Simulation summary

## tetragonal BiLaOS₂
G0W0 from r2SCAN (with r2SCAN's spin-orbit coupling added) results
calculated least direct gap by G0W0 with spin-orbit coupling: 0.83 eV
calculated excess of the least direct gap over the band gap by G0W0 with spin-orbit coupling: 0.00 eV